We ran B3LYP-D4/C-PCM with no outer waters on aqueous [Ag(C2H3O2)(H2O)2] (distorted T-shaped, singlet, ligand bound by 1 carboxyl O; ligand, in any protonation state: acetate) and found that its bond length from Ag to the ligand's carboxyl O is 2.184 Å, its shortest bond length from Ag to water is 2.263 Å and its longest bond length from Ag to water is 2.598 Å.